Simulation summary

According to optB88-vdW, TiNbSb (space group P4/nmm) has a DOS near E$_{F}$ (about ±0.2 eV) of 0.594 states/eV per atom.